| Crystal | Symmetry | Method | Mean Bader basin volume (Y) [Å³] | Mean Bader basin volume (Pd) [Å³] | Mean Bader basin volume (In) [Å³] |
|---|---|---|---|---|---|
| tetragonal Y₄PdIn₃ | No. 123 | r2SCAN meta-GGA | 17.7 | 28.4 | 34.2 |